Simulation summary

Formula & Case & Method & Remark & Result \\
\hline
amorphous SiO$_{2}$ with a surface OH density of 4.1 nm⁻² & etch step (*O)2SiF2 + CHF3(g) → (*O)SiF3 + *OCHF2 (CHF3 breaking the Si-O back bond; once the site has reacted with 1 HF), at the silicon atom that originally has 1.57 and 1.58 Å Si-F bonds and 1.60 and 1.61 Å Si-O bonds, losing the 1.61 Å bond, 1.45 nm² per cell & r2SCAN+rVV10 & one patch of a glass that a learned potential made; one site of one small amorphous model; the surface is metastable, as it has a lower form & final-state length of the newly formed Si–F bond 1.58 angstrom; final-state length of the newly formed O–C bond 1.37 angstrom \\
Si$_{0.5}$Ge$_{0.5}$(100) (2×1) reconstruction with one F on each atom of the dimers & etch step (*Ge)2(*GeF)SiF + F2(g) → (*Ge)2SiF2 + *GeF2 (F2 breaking the Si-Ge dimer bond), Si site with initial d(Si–F) = 1.59 Å and d(Si–Ge) = 2.38, 2.39, 2.46 Å, 1.22 nm² supercell & r2SCAN+rVV10 & one random arrangement of the alloy & product-state length of the new Si-F bond 1.58 angstrom; product-state length of the new Ge-F bond 1.72 angstrom \\
hydrogen-terminated silicon (110) with one Si-H bond per top-layer atom & etch step (*Si)(*SiH)2SiBr + HF(g) → (*Si)(*SiH)SiBrF + *SiH2 (HF breaking the Si-Si chain bond), periodic slab with a lateral area of 1.25 nm² & r2SCAN+rVV10 & - & final-state length of the newly formed Si–F bond 1.63 angstrom; final-state length of the newly formed Si–H bond 1.52 angstrom \\
amorphous Si3N4 with 4.3 NH2 and 4.3 NH per nm² & etch step (*N)3SiF + HF(g) → (*N)2SiF2 + *NH (HF breaking the Si-N back bond), at the Si that starts bonded to F at 1.61, N at 1.74, N at 1.74 and N at 1.75 Å, whose 1.75 Å bond breaks, 1.16 nm² cell & r2SCAN+rVV10 & its edge-sharing tetrahedra may be unusually reactive; one patch of a glass that a learned potential made; one site of one small amorphous model; the surface is metastable, as it has a lower form & final-state length of the newly formed Si–F bond 1.61 angstrom; final-state length of the newly formed N–H bond 1.01 angstrom \\